Computed values

r2SCAN+rVV10 predicts that an O vacancy near the interface of SiO2 on Si0.75Ge0.25(001) strained to Si (2.0 Å into the amorphous SiO2 from interface 1, total charge 0, reaction: Si-Si + NH3 → Si-NH2 + H-Si) (remark: one path at one site in one model; an end point may not be fully relaxed; may include a change elsewhere in the stack; more than one step, with one saddle converged; not checked against measurements) has a forward reaction barrier of 0.91 eV.

DD-PBE0 on HSE06 geometries gives Zr on Hf's site next to Zr on Hf's site in HfO2 (Pca21) (charge -1, spin 1/2, about C1 symmetry, nucleus: Zr with 7 O at 2.08 to 2.27 Å, part of the defect and with the most spin) (remark: not checked against measurements; the electron may be partly the host's own) a C_Q(⁹¹Zr) of 26.6 MHz.

r2SCAN+rVV10 predicts that one He atom in glassy MgAl₂O₄ (remark: not checked against measurements; a learned potential made the glass) has a dissolution energy at the most favourable site (referenced to the free gas, negative for binding, 5-cell median) of 0.18 eV and a dissolution energy at the most favorable site including zero-point energy (referenced to the free gas, negative for binding, median across 5 cells) of 0.23 eV.

RPBE//rev-vdW-DF2 predicts that TiCl₄/Al₃Ti(110) (Al termination, CH₃CH(CH₂)CH₃ precoverage 3.6 nm⁻²) (slab area 1.4 × 10⁻¹⁴ cm² per cell) (remark: the same calculation in rev-vdW-DF2 missed its lab check on clean surfaces; it binds differently on the clean surface) has a ΔE_ads relative to the clean surface (positive = weaker adsorption) of 1.38 eV.

PBEsol ΔSCF on r2SCAN+rVV10 geometries gives a surface Co atom (bonded to 9 Co, and to Cl and W of the adsorbate; 0.1 Å above the adsorbate-free surface's top heavy atom; one of 4 alike) beside reacted WCl6 (split into Cl4W (on Co) and 2 × Cl (on Co)) on Co(0001) (clean surface) (1.19 nm⁻² coverage) (remark: its lab check passed, but had no case like this; its calibration, in a metal, may not carry over; other products may be lower; about the mean of a spin-split line) a Co 2p3/2 BE (vs. E_F, one-point calibration to experiment) of 778.14 eV.

r2SCAN+rVV10 gives the reaction O-SiCl3* + OH → O-SiCl2(OH)* + Cl (ligand's substitution by a radical; following O-H* + SiCl4 → O-SiCl3* + HCl; the grafted Si is bonded to one O of the surface) on α-cristobalite SiO2(101) with 4.9 single silanols per nm² (1.63 nm² cell) a length of the newly formed Si–O bond in the product of 1.63 angstrom.

harmonic transition-state theory on r2SCAN+rVV10//rev-vdW-DF2 predicts that bond scission SiH₃Cl* → SiH₃* + Cl* on Ru/Si-terminated CsCl-structure RuSi(110) bearing 3.1 coadsorbed PF₃ per nm² (slab area 0.97 × 10⁻¹⁴ cm² per cell) (remark: the same calculation in rev-vdW-DF2 missed its lab check on clean surfaces' barriers; it may split as it lands; the barrier may be too high, as the path starts above the reactants' lowest state) has a log10 of the forward rate coefficient in s⁻¹ at 200 °C of 3.5, a log10 of the forward rate coefficient in s⁻¹ at 300 °C of 5.1 and a log10 of the forward rate coefficient in s⁻¹ at 400 °C of 6.2.

r2SCAN on r2SCAN+rVV10 geometries predicts that an F atom (bonded to C; one of 6 alike) of intact adsorbed hexafluoroacetylacetone (enol) on bare (111) face of Cu₂O (0.81 nm⁻² coverage) (remark: another termination may be more stable; the surface is metastable, as it has a lower form; includes a rearrangement of the slab; at best metastable, as a reacted form is lower; less sure, as electrons probably drifted into a level that the hole pulls down) has a net Bader charge of the core-ionized fluorine atom, core-hole charge included of 0.03 e and a Bader electron gain ΔN of the adsorbate in response to core ionization (overestimates the transferred charge) of 0.16.